Simulation summary

Calculations on RhPt2Sn4 (C2/m) with PBEsol yield a computed bandgap energy of 0.00 eV.